First-principles data

Rh4Fe3 in R-3; DFT-r2SCAN; density ρ: 10.13 g cm⁻³; energy relative to competing phases: 35 meV/atom; cohesive energy of the solid: 5.28 eV atom⁻¹; electronic DOS g(EF): 0.51 per eV per atom
ZrScSrN3 in Imm2; DFT-r2SCAN; density ρ: 4.89 g cm⁻³; energy relative to competing phases: 38 meV/atom; cohesive energy of the solid: 6.04 eV atom⁻¹
WRuIr2Pt in P21/m; DFT-r2SCAN; density ρ: 19.82 g cm⁻³; energy relative to competing phases: 26 meV/atom; cohesive energy of the solid: 7.12 eV atom⁻¹; electronic DOS g(EF): 0.64 per eV per atom
ReZrO4 in I41md; DFT-r2SCAN; density ρ: 7.84 g cm⁻³; energy relative to competing phases: 150 meV/atom; cohesive energy of the solid: 6.64 eV atom⁻¹
Mo2YN3 in P21/c; DFT-r2SCAN; density ρ: 7.35 g cm⁻³; energy relative to competing phases: -20 meV/atom; cohesive energy of the solid: 6.03 eV atom⁻¹; electronic DOS g(EF): 0.09 per eV per atom
GaInZn3N4 in P1; DFT-r2SCAN; density ρ: 6.08 g cm⁻³; energy relative to competing phases: 46 meV/atom; cohesive energy of the solid: 3.34 eV atom⁻¹
tetragonal TiZn2O4; DFT-r2SCAN; density ρ: 5.34 g cm⁻³; energy relative to competing phases: 13 meV/atom; cohesive energy of the solid: 5.07 eV atom⁻¹; vs experimental value: TiZn2O4 (spinel, Fd-3m): density 5.32 g/cm³ (X-ray density)
Bi6Po2Te4Se3 in P-3m1; r2SCAN+D4; density ρ: 7.96 g cm⁻³; energy relative to competing phases: 0 meV/atom